DFT results

Within DFT-r2SCAN, K$_2$AgAuTe$_2$ (C2/m) is found to have a mean distance from the Te site to its 2 nearest neighbours of 2.623 Å. C$_6$H$_6$N$_2$OTe$_2$ (P2$_1$) was studied in r²SCAN+D3(BJ), where its mean distance from the Te site to its 2 nearest neighbours equals 1.973 Å.